Computed values

Q: What does r2SCAN+SOC give for Cu1 Ir1 Mg4 (space group I422) (at 7.5 GPa)?
A: The electronic DOS in a window of about ±0.2 eV centered on the Fermi energy is 0.195 states/eV per atom.

Task: estimate the SCAN result for As2 Cu1 Pt1 Sr2 (space group P-6m2).
Answer: electronic DOS in a window of about ±0.2 eV centered on the Fermi energy 0.306 states/eV per atom

Q: What does r2SCAN+D3(BJ) give for As2 V1 Zr1 (space group P63mc) (remark: not the ground state)?
A: The electronic DOS in a window of about ±0.2 eV centered on the Fermi energy is 0.639 states/eV per atom, the spin polarization around the Fermi energy is 34.40 % and the maximum local spin moment is 2.109 Bohr magnetons.

Task: estimate the optB86b-vdW result for S1 Ta6 Te3 (space group Amm2) (-2% uniaxial strain along [010]).
Answer: electronic DOS in a window of about ±0.2 eV centered on the Fermi energy 0.604 states/eV per atom

Task: estimate the HSE06 result for CsKIn2Pb2 (space group P4mm) (+1.12% shear strain between [100] and [001]) (remark: doubtful).
Answer: electronic DOS in a window of about ±0.2 eV centered on the Fermi energy 0.105 states/eV per atom

Task: estimate the r²SCAN result for Fe2 W1 (space group Fd-3m).
Answer: electronic DOS in a window of about ±0.2 eV centered on the Fermi energy 0.953 states/eV per atom, spin polarization around the Fermi energy 7.32 % and maximum local spin moment 2.546 Bohr magnetons

Q: What does optB88-vdW give for W2MnCr3 (space group Amm2)?
A: The electronic DOS in a window of about ±0.2 eV centered on the Fermi energy is 0.993 states/eV per atom.

Q: What does TASK give for NiAs-type AuSn (+2.4% biaxial strain in the (0001) plane, other dimensions held)?
A: The electronic DOS in a window of about ±0.2 eV centered on the Fermi energy is 0.299 states/eV per atom and the average band velocity magnitude at E_F is 12.89 10⁵ m/s.